According to r²SCAN+rVV10, Pt2GaSe5F [Pm] has a net moment of 0.00 μB/atom.